According to GGA-PBE, orthorhombic InGaAsSb (Pmm2, no. 25) has an atomic volume of 29.8 Å³ per atom. According to LDA+U, orthorhombic SrLaCuO₄ (Cmmm, no. 65) (under biaxial strain of -1.6% in the (001) plane) has a theoretical energy band gap of 0.00 eV.